Computed values

[GGA-PBEsol] RuHf2 (I4/mmm, tetragonal), at the lattice parameters of Nb2Ru: calculated band gap = 0.0 eV
[GGA-PBEsol] Bi2Cr2Ra (I4/mmm, tetragonal), at p = 1.5 GPa: density of states within about 0.2 eV of the Fermi energy = 0.603 states/eV per atom, maximum local spin moment = 3.414 μB
[CAM-B3LYP] GaAlAg2S4 (I-42m, tetragonal): calculated band gap = 5.0 eV
[PBEsol+SOC] AlGa2Fe5 (I4/mmm, tetragonal), treated as non-magnetic: density of states within about 0.2 eV of the Fermi energy = 1.596 states/eV per atom, E − EFM (reference started ferromagnetic) = 121.3 meV per Fe atom